DFT results

Mn2Nb2TaSc in Imm2, #44, -2% biaxial strain in the (001) plane / DFT-PBEsol / lattice constant a: 4.993 Å / b: 5.275 Å / cell length c: 7.129 Å / D_calc: 9.224 g/cc / mean nearest-neighbour (NN) spacing: 2.647 Å / shortest Nb–neighbor distance in the first coordination shell: 2.541 Å